First-principles data

crystal	symmetry	case	method	result
YCuOTe	P4/nmm	at 5 GPa	GGA-PBEsol	cell volume per atom 17 A^3/atom
HfAg5	P-62m	-	GGA-PBEsol	lowest Γ-point phonon frequency excluding acoustic modes (imaginary reported as negative) 69.48 cm⁻¹; e-ph resistivity at 300 K (I ∥ ab) 20.19 uOhm cm; phonon-limited electrical resistivity ρ_c at 300 K 19.66 uOhm cm; total EPC strength λ 0.394; conduction-electron mean free path at 300 K 7.001 nm